DFT results

OFR2 gives CaPt3CuB (P6/mmm) a cell volume per atom of 15.4 Å³ per atom.

mBEEF gives Fe7Mo6 (R-3m) (remark: doubtful: it includes the strain energy of another functional's geometry) a ΔHf of 0.11 eV/atom.

r²SCAN+D4 gives Al4CO4 (aluminum tetraoxycarbide) (Cmc2_1) (+1.5% uniaxial strain parallel to [001]) a computed minimum direct energy gap of 4.479 eV.

GAM predicts that Cs2InF5 (P4/mmm) has an incompressibility of 19 GPa.

SevenNet-l3i5 (machine-learned potential) predicts that Cs2SnF6 (Fm-3m) has an aggregate compressional wave velocity VP of 2.157 km s⁻¹, a transverse sound velocity vt of the polycrystalline aggregate of 1.096 km s⁻¹ and a θD^el of 129.1 K.

DFT (r2SCAN) predicts that Zn3HgSe4 (Pmm2) has a cell volume per atom of 24.3 Å³ per atom.

DFT (r2SCAN) predicts that FeCo2B (Pnma) (+2.4% biaxial strain in the (010) plane) has a unit cell dimension a of 5.391 Å, a lattice parameter b of 6.380 Å, a c of 4.547 Å, a mass density of 7.837 g cm⁻³, a mean nearest-neighbor separation of 2.077 Å and a distance from iron to the closest atom in its first coordination shell of 2.173 Å.

HSE06+D3 gives C8H8I4 (P2_1/c) an effective mass of electrons of 1.74 m_0.

rev-vdW-DF2 predicts that LaSiTe3 (P-31m) has a cell volume per atom of 36.0 Å³ per atom.

MACE-MPA-0 (machine-learned potential) predicts that Co3Ga2B2 (Cmmm) has a VRH shear modulus G of 58.09 GPa, a Young's modulus E in the Hill approximation of 158.2 GPa, an isotropic Poisson ratio (VRH) of 0.362, an aggregate compressional wave velocity VP of 5.758 km s⁻¹, a transverse sound velocity vt of the polycrystalline aggregate of 2.679 km s⁻¹ and a θD^el of 418.3 K.

PET-OMat-S (machine-learned potential) predicts that Cu2AuIn (P4/mmm) has an incompressibility of 109 GPa.

DFT-PBEsol predicts that Ru5Co7 (P3m1) has a ΔHf of 0.13 eV/atom.